monoclinic Ge₆Pb₂SiSn₇ in Pm by r2SCAN meta-GGA => formation energy per atom 0.11 eV atom⁻¹
tetragonal Al-Zr-Ti compound AlZr₂Ti in P4/mmm by PBEsol+DMFT => highest long-lived on-site d-electron moment in the paramagnetic (PM) phase 0.195 μ_B, largest equal-time local magnetic moment of any d shell 1.650 μ_B, quasiparticle mass enhancement factor m*/mb 1.087
trigonal tantalum hafnium molybdenum phosphide (Ta₂HfMoP₄) in P3m1 by PET-MAD-S 1.6 (machine-learned potential) => shear modulus (VRH average) 108.8 GPa, Young's modulus E in the Hill approximation 265.2 GPa, C11 248.9 GPa, C12 74.60 GPa, C13 117.0 GPa, C33 334.3 GPa
Ti4CdC2P in P-6m2 by GGA-PBEsol => density of states within about 0.2 eV of the Fermi energy 0.645 states/eV per atom, shear modulus (VRH average) 76.87 GPa, Young's modulus E in the Hill approximation 196.6 GPa, C11 267.6 GPa, C12 95.99 GPa, C13 86.55 GPa
AlB2-type B₂Ti in P6/mmm, +2.4% biaxial strain parallel to (101̄0) by HSEsol => lowest zone-center optical phonon frequency (negative if imaginary) 500.6 cm⁻¹
rhombohedral AsSc₃Se₃Te₃ in R3m by BEEF-vdW => theoretical bandgap 0.51 eV
RbSiH2 in C2, +2% biaxial strain in the (100) plane by r2SCAN+D3(BJ)-ATM (remark: without LO-TO splitting) => highest Γ-point phonon frequency 1941 cm⁻¹
Ru5Pb3 in Cmmm by PET-OMat-S (machine-learned potential) => shear modulus (VRH average) 36.81 GPa, Young's modulus E in the Hill approximation 102.2 GPa, ν_VRH 0.388, vL (polycrystal) 3.871 km/s, vt (polycrystal) 1.658 km/s, elastic Debye temperature θD 215.0 K